Within r²SCAN+rVV10, the (010) surface of tin(II) sulfide (#40) is found to have an ionization energy of 4.43 eV. When SnS (Pnma) is measured, the ionisation energy is 4.71 eV (single crystal, 300 K, XPS).

Within r²SCAN+rVV10, the (10-10) surface of RaNbO3 (#194) is found to have an ionization energy of 1.45 eV.

The (001) surface of BaSrSn (Pnma) was studied in DFT-PBEsol, where its ionization energy equals 2.30 eV.

Within DFT-r2SCAN, the (001) surface of dirubidium tungstate (#12) is found to have an ionization energy of 6.65 eV.

Within r²SCAN+rVV10, the (100) surface of rock-salt magnesium sulphide (#225) is found to have an ionization energy of 5.73 eV.

The (100) surface of silver(I) iodide (#15) was studied in r²SCAN+rVV10, where its ionization energy equals 5.20 eV.

The (001) surface of Bi2P3N7 (#113) was studied in DFT-r2SCAN, where its ionization energy equals 3.99 eV.

The (100) surface of MgGa2Al2O7 (#11) was studied in DFT-r2SCAN, where its ionization energy equals 7.38 eV.